{"formula": "monoclinic HfO2(001) hydroxylated to 7.6 bridged OH groups/nm²", "case": "C atom (bonded to 3 H and C) of intact adsorbed acetic acid, adsorption density 0.95 nm⁻²", "xc": "r2SCAN ΔSCF on r2SCAN+rVV10 geometries", "remark": "not checked against measurements; at best metastable, as a reacted form is lower", "C 1s core-electron binding energy shift (ΔCEBE) relative to C bound to 3 H and C in an isolated AcOH molecule [eV]": -0.40, "initial-state C 1s CLS vs. C with 3 H and one C as nearest neighbors in AcOH vapor [eV]": 0.62, "ΔBE_final-state(C 1s) vs. C bonded to 3 H and C in AcOH(g) [eV]": -1.02}
{"formula": "a-SiO2 functionalized with OH at 4.1 groups/nm²", "case": "C atom (in a molecule with no bond to the surface; bonded to H and 2 C; one of 5 alike) of intact adsorbed benzaldehyde, adsorption density 0.69 nm⁻²", "xc": "PBEsol ΔSCF on r2SCAN+rVV10 geometries", "remark": "not checked against measurements; one small patch, and a learned potential made the glass; the surface is metastable, as it has a lower form; at best metastable, as a reacted form is lower", "core-level C 1s binding-energy shift (relative to C bonded to H and 2 C in gaseous benzaldehyde, a mean over 5 such atoms) [eV]": -0.56}
{"formula": "NH2- and NH-covered beta-phase Si3N4(0001) (6.0 and 6.0 per nm², respectively)", "case": "C atom (in a molecule with no bond to the surface; bonded to 2 H, N and C; one of 8 alike) of intact adsorbed Hf(NEt2)4, adsorption density 0.67 nm⁻²", "xc": "HSE06 ΔSCF on r2SCAN+rVV10 geometries", "remark": "not checked against measurements", "core-level C 1s binding-energy shift (relative to C bonded to 2 H, N and C in gaseous Hf(NEt2)4, a mean over 8 such atoms) [eV]": -0.97}